Computed values

[DFT-r2SCAN] Zn9YCa2 (R-3m, #166): modulus of rigidity = 40.1 GPa, Young's modulus = 101 GPa, Poisson's ratio σ = 0.26, mass per unit volume = 5.84 g/cm^3, inverse volume compressibility = 70.2 GPa, universal anisotropy index A^U = 0.04
[DFT-r2SCAN] Co6TiP4 (P-6m2, #187): modulus of rigidity = 106 GPa, Young's modulus = 276 GPa, Poisson's ratio σ = 0.30, mass per unit volume = 7.16 g/cm^3, inverse volume compressibility = 233 GPa, universal anisotropy index A^U = 0.11
[DFT-r2SCAN] IrTi4S8 (C2/m, #12): modulus of rigidity = 55.4 GPa, Young's modulus = 137 GPa, Poisson's ratio σ = 0.23, mass per unit volume = 4.64 g/cm^3, inverse volume compressibility = 85.1 GPa, universal anisotropy index A^U = 0.12
[DFT-r2SCAN] Ni7Mn (Fm-3m, #225): modulus of rigidity = 102 GPa, Young's modulus = 263 GPa, Poisson's ratio σ = 0.29, mass per unit volume = 8.92 g/cm^3, inverse volume compressibility = 204 GPa, universal anisotropy index A^U = 0.94